Formula	Symmetry	Functional	Wavenumber of the lowest-lying optical phonon at the Brillouin zone centre (negative if imaginary) [1/cm]	⟨ε∞⟩	Long-wavelength refractive index n∞ averaged over polarisation directions	ne − no
Ca3AsFBr2	P4/mmm	r2SCAN	-198.6	4.137	2.034	0.115